Simulation summary

formula	space group	system	theory	result
Zn3BeS4	R3m	600 K	r²SCAN	phononic part of the thermal conductivity 7.9 W/m·K; phonon thermal conductivity of the isotopically pure crystal 8.1 W/m·K; lattice thermal conductivity of a polycrystal with 100 nm grains 4.8 W/m·K; phonon thermal diffusivity 3.6 mm²/s; CV per unit volume 2.18 MJ/(m³ K); heat-capacity-weighted anharmonic phonon linewidth as a percentage of frequency 2.8
Eu(OH)I	C2/m	-	r²SCAN	per-axis rms displacement of Eu atoms from equilibrium at 0 K 0.042 Å; per-axis rms displacement of O atoms from equilibrium at 0 K 0.067 Å; per-axis rms displacement of H atoms from equilibrium at 0 K 0.155 Å; per-axis rms displacement of I atoms from equilibrium at 0 K 0.047 Å